a search for surface states (r2SCAN) predicts that cation-ordered wurtzite WZn3N4 (remark: may differ on a face or cut of like energy) has a calculated extent of unoccupied surface states into the band gap of 0.00 eV, a calculated extent of occupied surface states into the band gap of 0.17 eV and a calculated energy range of the band gap covered by surface states of 0.17 eV.
r2SCAN meta-GGA gives the (0001) surface of CaNi6Si4 in P-6m2 (no spin) a specific surface energy of 1.76 J m-2.
r2SCAN meta-GGA predicts that the (221) facet of orthorhombic Ga3IrSr in Cmcm, orthorhombic has an electron work function of 2.94 eV.
r2SCAN meta-GGA gives the (10-11) facet of trigonal Ga2CaH2 in P-3m1, trigonal a specific surface energy of 0.83 J m-2.
r2SCAN meta-GGA predicts that trigonal MoHf2C3 in P-3m1, trigonal has a surface energy of the most stable facet and termination in the C-rich limit of 1.57 J m-2 and a Φ (lowest-energy face, lowest-energy termination, C-rich limit) of 3.62 eV.
band alignment in G0W0 (on r2SCAN's bands) predicts that the (001) facet of triclinic TaBiO4 (remark: about 0.4 eV more on a face of like energy) has a limiting band-offset barrier for carriers from CdTe (G₀W₀) of 0.83 eV.
r2SCAN meta-GGA gives tetragonal Cu2YKO4 in P4/mmm, tetragonal a bulk modulus B of 99 GPa.
HSE06 hybrid DFT gives monoclinic GaScO3 in C2/m, monoclinic a calculated E_g^dir of 5.31 eV and a calculated band gap with SOC of 5.31 eV.